[r²SCAN] lanthanum gold oxide (La₁₅AuO₂₄) (P1̄, triclinic): magnetization M = 0.0 μ_B/atom
[r²SCAN] strontium beryllium tantalum oxide (Sr₇BeTa₃₂O₈₈) (P1, triclinic): magnetization M = 0.0 μ_B/atom
[HSEsol] zinc beryllium tin telluride (Zn₂₄Be₇SnTe₃₂) (P4̄3m, cubic): magnetization M = 0.0 μ_B/atom
[r²SCAN] Sc₅Ni₃ intermetallic (P4/ncc, tetragonal) (remark: the magnetic order is undecided): magnetization M = 0.1 μ_B/atom
[r²SCAN] Be₃₁InAsTe₃₁ (Cm, monoclinic): magnetization M = 0.0 μ_B/atom
[HSE06+D3] NbSCl (P63mc): magnetization M = 0.0 μ_B/atom
[r²SCAN] RhZnAl2 (P-3m1): magnetization M = 0.0 μ_B/atom
[r²SCAN] lutetium scandium nitride (Lu₂Sc₆N₇) (Fm3̄m, cubic): magnetization M = 0.0 μ_B/atom
[GGA-PBEsol] Ta3AuC2 (P63/mmc): magnetization M = 0.0 μ_B/atom
[r²SCAN] TmZrGa₄ intermetallic (I4̄m2, tetragonal) (remark: 4f moments left out): magnetization M = 0.0 μ_B/atom
[r²SCAN] neodymium(III) nitride (F4̄3m, cubic) (remark: 4f moments left out): magnetization M = 0.0 μ_B/atom; vs expt.: NdN (NaCl type, Fm-3m): saturation moment per atom 1.55 μB (0 K)
[r²SCAN] NbCo₆Sn₃ intermetallic (P6₃/m, hexagonal): magnetization M = 0.9 μ_B/atom
[r2SCANh] bismuth scandium tantalum oxide (Bi₃ScTa₁₂O₃₆) (Pm, monoclinic): magnetization M = 0.0 μ_B/atom
[r²SCAN] SmCu(CN₂)₂ (Pbcn, orthorhombic) (remark: 4f moments left out): magnetization M = 0.0 μ_B/atom
[r2SCAN+rVV10] lithium bismuth sulfide (Li₇BiS₂) (C2/m, monoclinic): magnetization M = 0.0 μ_B/atom
[r²SCAN] lithium copper aluminum sulfide (LiCuAl₂S₄) (I4̄, tetragonal): magnetization M = 0.0 μ_B/atom